First-principles data

We ran optPBE-vdW on the (11-20) face of SrGa5 intermetallic (space group No. 191) (11.4 Å thick layer) and found that its electron work function is 3.48 eV. We ran DFT-HSE06 on the (010) face of BaPd5Ga2 intermetallic (space group No. 71) (10.6 Å thick layer) and found that its electron work function is 3.73 eV. We ran r2SCAN+D3(BJ)-ATM on the (11-20) face of AsScTeY (space group No. 160) (6.0 Å thick layer) and found that its electron work function is 3.46 eV. When the (11-20) surface of Zr4Sn2CN (space group P-3m1) (5.0 Å film) is calculated with DFT-HSE06, the electron work function is 3.19 eV. We ran DFT (LDA) on the (110) face of Au8Ge (gold germanide) (space group No. 139) (18.5 Å thick layer) and found that its electron work function is 4.99 eV. We ran rMS-RPBEl on the (110) face of SrGaP (strontium gallium phosphide) (space group No. 62) (7.7 Å thick layer) and found that its electron work function is 2.84 eV. When a (100)-oriented film of CaAu2In2 intermetallic (around 9 Å in thickness, indices relative to the ordered structure's axes) is calculated with DFT-r2SCAN, the electron work function is 3.96 eV. When the (11-20) face of ordered Hf0.5Zr0.5As0.5P0.5 (space group No. 187) (3.7 Å thick layer) is calculated with DFT-HSE06, the electron work function is 4.61 eV.